{"compound": "ordered In0.25Al0.75As", "space_group": "P-43m", "system": "yttrium at the aluminum position (YAl), alloy with ordered site occupancies", "method": "HSE06", "only stable charge state q [e]": 0.00}
{"compound": "ordered In0.5Al0.5P", "space_group": "P-4m2", "system": "yttrium at the indium position (YIn)", "method": "HSE06", "only stable charge state q [e]": 0.00}
{"compound": "luzonite Ga3AlAs4", "space_group": "P-43m", "system": "Sc on Ga's site, an ordered alloy", "method": "DD-RSH-CAM", "only stable charge state q [e]": 0.00}
{"compound": "zinc-blende CdTe", "space_group": "F-43m", "system": "selenium at the tellurium position (SeTe)", "method": "r²SCAN+rVV10 with HSE06 band edges", "only stable charge state q [e]": 0.00}
{"compound": "cadmoselite (CdSe)", "system": "strontium at the cadmium position (SrCd)", "method": "DD-RSH-CAM", "remark": "a further charge may be stable", "only stable charge state q [e]": 0.00}
{"compound": "GaAlSb2", "space_group": "P-4m2", "system": "Y on Ga's site, an ordered alloy", "method": "r²SCAN+rVV10 with HSE06 band edges", "only stable charge state q [e]": 0.00}
{"compound": "rhombohedral BaTiO3", "space_group": "R3m", "system": "Ce on Ti's site", "method": "r²SCAN with HSE06 band edges", "remark": "not checked against measurements", "only stable charge state q [e]": 0.00}
{"compound": "β-MoSi2", "system": "palladium at an interstitial site (Pd_i)", "method": "DD-RSH-CAM", "remark": "a lower state may be missing; this method missed its lab check", "only stable charge state q [e]": 0.00}